Simulation summary

- Cr3Ga (Pm-3n): DFT-PBEsol DOS near EF (about ±0.4 eV) 0.657 states/eV per atom
- W (Im-3m): revPBE DOS near EF (about ±0.4 eV) 0.473 states/eV per atom
- BaPd2PAs (P4/mmm), S substituting for P, 25% S: revPBE (remark: doubtful) DOS near EF (about ±0.4 eV) 0.390 states/eV per atom
- TiSn3S4Te2Se2 (C2/m): DFT (LDA) DOS near EF (about ±0.4 eV) 0.397 states/eV per atom
- SrPdPt4 (P-6m2): DFT-PBE DOS near EF (about ±0.4 eV) 0.725 states/eV per atom, energy relative to the composition-weighted average of SrPt5 and SrPd5 in their P6/mmm forms -29.80 meV per atom
- GeSi4C (P3m1): DFT-PBE DOS near EF (about ±0.4 eV) 0.060 states/eV per atom
- ordered Sn0.25Ge1.75C (Cm), antimony substitutional on germanium (site 1 of 7), sublattice concentration 1/21: DFT-PBEsol DOS near EF (about ±0.4 eV) 0.118 states/eV per atom
- Sr2ZrRuO6 (I4/m), neutral oxygen vacancy (4-fold site), 30 atoms per supercell: DFT-PBEsol (remark: doubtful) DOS near EF (about ±0.4 eV) 0.336 states/eV per atom, total spin moment ms of the cell 6 μ_B, maximum site-projected spin moment 1.216 μ_B